DFT results

compound  space group  system  method  remark  result
Hf5Sn3  P6_3/mcm  neutral B at an interstitial site (B_i), supercell of 32 atoms  r²SCAN  -  maximum change in position of a host atom 0.102 Å
Hf6FeGe2  P31m  neutral interstitial Hf (Hf_i), supercell of 27 atoms  r²SCAN  doubtful: the result may have an error that comes from the set-up or the analysis  maximum change in position of a host atom 2.305 Å
Co2FeSi  Fm-3m  Rh substituting for Co, 1 in 16  LDA  -  density of states within about 0.4 eV of the Fermi energy 1.222 states/eV per atom; spin polarisation near the Fermi level -64.18 %; net spin magnetisation per cell 37.93 μ_B; highest spin magnetic moment among all atomic sites 2.521 μ_B
LaPt2Ge  Pnma  (100) surface, 3.8 Å film  r²SCAN+SOC  doubtful  density of states within about 0.2 eV of the Fermi energy 0.559 states/eV per atom